Calculated properties

According to r2SCAN+rVV10, a free-standing (001) film of 6 cation layers cut from monoclinic (P21/c) Hf0.5Zr0.5O2 (Hf and Zr in alternate planes, with 1 NH3 taken up on each face per 27 Å² cell) (remark: not checked against measurements; sensitive to the arrangement of H) has an average cation–OH bond length for OH coordinated to 2 cations on the lower-vacuum-level face of 2.16 Å and an average net Bader charge of OH with 2 cation neighbors at the lower-vacuum-level surface of -0.71 e.
At the r2SCAN+rVV10 level, a vacuum-separated ZrO2 (111) slab containing 2 cation planes and constructed from the non-centrosymmetric orthorhombic structure (space group Pca2_1) (polarized along c, with OH⁻ and H⁺ bound to the positive and negative surfaces respectively, each at a coverage of 1 per 46 Å²) (remark: not checked against measurements) shows an avg. OH–cation bond length (CN 2, positive polar face) of 2.30 Å and a Bader charge averaged over OH species bonded to 2 cations at the surface with positive bound charge of -0.69 e.